First-principles data

Ta₃CoB₄ in Amm2, #38 | r²SCAN | ΔE_f -0.68 eV atom⁻¹
Y₂ZnGeO₆ in P-1, #2 | r²SCAN | ΔE_f -2.82 eV atom⁻¹
NiRhTe₄ in P2₁/c, #14 | r²SCAN | ΔE_f -0.30 eV atom⁻¹
Cu₂VO₃ in C2/m, #12 | r²SCAN+U | ΔE_f -1.47 eV atom⁻¹
InTaN in I4/mmm, #139 | r²SCAN | ΔE_f -0.68 eV atom⁻¹
Ba2HgSn in Fm-3m | r²SCAN+rVV10 | ΔE_f -0.77 eV atom⁻¹
Hf₂TiO₆ in Pbcn, #60 | r²SCAN | ΔE_f -3.62 eV atom⁻¹
Pm3Sc3Tl2C2 in R-3m | r²SCAN | ΔE_f -0.54 eV atom⁻¹
HfFeCu₂ in P-4m2, #115 | r²SCAN | ΔE_f -0.16 eV atom⁻¹
V3Sn in Pm-3n | r²SCAN | ΔE_f -0.15 eV atom⁻¹ [observed: formation enthalpy -66.9 kJ/mol, or -0.173 eV/atom (cubic, 298 K)]
Sr2CuFeN2 in P42/mnm | r²SCAN | ΔE_f -0.55 eV atom⁻¹
Cs₈MoAs₁₄O₄ in C2, #5 | r²SCAN+rVV10 | ΔE_f -0.93 eV atom⁻¹
CoPtGa2O6 in Ibca | r²SCAN+U | ΔE_f -1.56 eV atom⁻¹
monoclinic Ga₂Se₃ | r²SCANh | ΔE_f -0.74 eV atom⁻¹ [observed: Ga2Se3 (phase not stated): formation enthalpy -405.85 kJ/mol (298 K)]
AlPO₄ in Imm2, #44 | r²SCAN | ΔE_f -2.67 eV atom⁻¹ [observed: AlPO4 (α, berlinite): formation enthalpy -1733.8 kJ/mol (298.15 K)]
Co₃RhSi₂ in Pmn2₁, #31 | r²SCAN | ΔE_f -0.44 eV atom⁻¹
Mg₂TaN₃ in C2/m, #12 | B3LYP | ΔE_f -1.25 eV atom⁻¹
Ti2FeAl in Fm-3m | PBEsol | ΔE_f -0.26 eV atom⁻¹
BaRhO₃ in Pnma, #62 | PBEsol | ΔE_f -1.75 eV atom⁻¹
Cs₂NiFeO₄ in P-1, #2 | r²SCAN+U | ΔE_f -1.47 eV atom⁻¹
La₃MoO₆ in P2₁/c, #14 | r²SCAN | ΔE_f -3.14 eV atom⁻¹
La₄Mn₃AlSi₄B₁₂ in C222, #21 | r²SCAN | ΔE_f -0.60 eV atom⁻¹
GeIr₂O₅ in P1, #1 | r²SCAN | ΔE_f -1.13 eV atom⁻¹
CuAl₃O₆ in R-3, #148 | r²SCAN | ΔE_f -2.61 eV atom⁻¹